We ran vdW-DF-cx on ordered SnS₀.₂₅Se₀.₇₅ (space group Pm, monoclinic) and found that its me* is 0.15 mₑ. When zinc-blende InP (space group F-43m) (+2% uniaxial strain along [111], other dimensions held) is calculated with WC, the me* is 0.03 mₑ. Measurements on unstrained InP (F-43m) find an electron mass of 0.077 m_e (conductivity). We ran r²SCAN on GeSi₅ (space group Pmma, orthorhombic) (-2.4% uniaxial strain along [010], other dimensions held) (remark: doubtful) and found that its me* is 0.28 mₑ. When NaBiS₂ (space group R3̄m, rhombohedral) (-0.8% biaxial strain in the (0001) plane) is calculated with GGA-PBE, the me* is 0.24 mₑ. When SnSiO4 (space group P2) is calculated with GGA-PBEsol, the me* is 0.46 mₑ. When anatase TiO₂ (+1.5% biaxial strain in the (100) plane) is calculated with GFN1-xTB (tight binding) (remark: doubtful), the me* is 1.08 mₑ. Experiment gives unstrained TiO2 (anatase, I41/amd) an electron mass of 1 m_e (single crystal). We ran MS2 on cubic perovskite PbSnO3 (space group Pm-3m) and found that its me* is 0.25 mₑ. When ordered SnGe₀.₅Si₁.₅N₄ (space group C2, monoclinic) (-1.6% biaxial strain in the (001) plane) is calculated with GGA-PBE, the me* is 0.29 mₑ. We ran DFT-LDA on a two-dimensional (2D) nanosheet of MoSeTe (+3.6% biaxial strain in its plane) and found that its me* is 0.47 mₑ. We ran DFT-LDA on ScGa3O6 (space group R3) and found that its me* is 0.30 mₑ. We ran MS2 on Li₂ScYS₄ (space group C2/m, monoclinic) (remark: doubtful) and found that its me* is 0.54 mₑ. We ran vdW-DF-C09 on BrF₃ (space group Cmc2₁, orthorhombic) (remark: doubtful: it relaxed to a cell whose proportions differ from the given one's by over 8%) and found that its me* is 1.45 mₑ. When cubic SrZrO₃ is calculated with revTPSS, the me* is 0.50 mₑ. When ordered Sr₀.₅Ca₀.₅O (space group R3̄m, rhombohedral) is calculated with SCAN, the me* is 0.55 mₑ. When SnSi3O8 (space group Pmm2) is calculated with r²SCAN, the me* is 0.35 mₑ. When CdGe₂I₆ (space group P3̄m1, trigonal) (+1% biaxial strain in the (0001) plane) is calculated with GLLB-SC, the me* is 0.69 mₑ. We ran GFN1-xTB (tight binding) on GeSi4C5 (space group I-4m2) (+2.4% uniaxial strain along [110], other dimensions held) and found that its me* is 0.43 mₑ. When ordered BaZr₀.₅Ti₀.₅O₃ (space group P4/mmm, tetragonal) is calculated with RPBE (remark: doubtful), the me* is 0.72 mₑ. When SnTiSi₂O₈ (space group Pmmm, orthorhombic) is calculated with mBJ, the me* is 1.12 mₑ. When ordered Mg₀.₃₇₅Zn₀.₆₂₅O (space group P3m1, trigonal) is calculated with GGA-PBEsol, the me* is 0.25 mₑ. We ran r2SCAN+D3(BJ)-ATM on LuNaSSe (space group I4₁md, tetragonal) (+1.5% uniaxial strain along [110]) and found that its me* is 0.37 mₑ. When BaSrTi2O6 (space group Pmm2) is calculated with DFT-LDA, the me* is 0.62 mₑ. We ran GGA-PBEsol on La₂YLuO₆ (space group P3m1, trigonal) (-1.5% biaxial strain in the (0001) plane) (remark: doubtful) and found that its me* is 1.09 mₑ. We ran GGA-PBEsol on Al2Ga2P3As (space group Pm) (at 0.5 GPa) (remark: doubtful) and found that its me* is 0.30 mₑ. When LuVS4 (space group I41/amd) (-1% uniaxial strain along [110]) is calculated with RPBE, the me* is 0.53 mₑ. When Si3GeN4SeO (space group P1) (-0.75% biaxial strain in the (100) plane) is calculated with GGA-PBEsol, the me* is 0.66 mₑ. When LiLaW2O8 (space group I-4) is calculated with GGA-PBEsol, the me* is 1.90 mₑ. When ordered Mg₀.₂Zn₀.₈Se₀.₂Te₀.₈ (space group Imm2, orthorhombic) is calculated with GGA-PBE, the me* is 0.10 mₑ. We ran GGA-PBE on ordered Ge₀.₁₂₅Si₀.₈₇₅ (space group P4̄m2, tetragonal) (-3% biaxial strain in the (001) plane, other dimensions held) (remark: doubtful: the gap is so narrow that the bands may be inverted) and found that its me* is 0.37 mₑ. When ordered In₀.₇₅Ga₀.₂₅P (space group P4̄3m, cubic) (-3% biaxial strain in the (001) plane, other dimensions held) is calculated with PW91, the me* is 0.09 mₑ. We ran PW91 on a two-dimensional (2D) nanosheet of CdI₂ (+2% biaxial strain in its plane) and found that its me* is 0.52 mₑ. When Zn₂Sn₂GeO₈ (space group C2/m, monoclinic) is calculated with TPSS, the me* is 0.21 mₑ.